Simulation summary

r2SCAN on HSE06 geometries run on monoclinic hafnium oxide, defect pair of substitutional scandium on the hafnium site and substitutional zirconium on the hafnium site, charge 0, spin 1/2, about C1 symmetry, nucleus: Hf with 7 O at 2.04 to 2.23 Å, 2.23 Å from the atom with the most spin (remark: the isotropic part lacks core polarization) finished: Hf-177 isotropic HFCC = -13.7 MHz, ¹⁷⁷Hf anisotropic hyperfine parameter b (A∥ = a + 2b) = -0.58 MHz
HSE run on hafnon (hafnium silicate), defect pair of substitutional nitrogen on the oxygen site and substitutional nitrogen on the oxygen site, charge +1, spin 1/2, about C1 symmetry, nucleus: Hf with 6 O at 2.04 to 2.40 Å and 2 N at 2.14 to 2.25 Å, 2.14 Å from the atom with the most spin (remark: a lower, rearranged state exists; the isotropic part lacks core polarization) finished: Hf-177 isotropic HFCC = -13.3 MHz, ¹⁷⁷Hf anisotropic hyperfine parameter b (A∥ = a + 2b) = 2.40 MHz
r2SCAN on HSE06 geometries run on ordered Hf0.5Zr0.5O2 [Pc], defect pair of substitutional magnesium on the hafnium site and substitutional tungsten on the hafnium site, polar orthorhombic phase, Hf and Zr in alternate (001) planes, charge +1, spin 1/2, about C1 symmetry, nucleus: Hf with 7 O at 2.02 to 2.28 Å, 2.28 Å from the atom with the most spin (remark: the isotropic part lacks core polarization) finished: Hf-177 isotropic HFCC = -15.3 MHz, ¹⁷⁷Hf anisotropic hyperfine parameter b (A∥ = a + 2b) = -0.86 MHz
HSE run on hexagonal La2O3 [P-3m1], Hf on La's site next to a vacancy of O, charge 0, spin 1/2, on the O site with 4 La at a mean 2.39 Å, about Cs symmetry, nucleus: Hf with 4 O at 2.04 to 2.19 Å, part of the defect, 3.49 Å from the atom with the most spin (remark: hardly checked against measurements for such a metal; this charge is never the stable one; the isotropic part lacks core polarization) finished: Hf-177 isotropic HFCC = -111 MHz, ¹⁷⁷Hf anisotropic hyperfine parameter b (A∥ = a + 2b) = 2.69 MHz